tetragonal ordered Ta0.5Nb0.5Al (P4/mmm) by DFT-r2SCAN -> interband imaginary permittivity ε″ at 3 eV 13, interband imaginary permittivity ε″ at 5 eV 6.9